Computed values

GGA-PBE predicts that rhombohedral LuGa2AlO6 (space group R3, rhombohedral) has a me* of 0.32 m_0.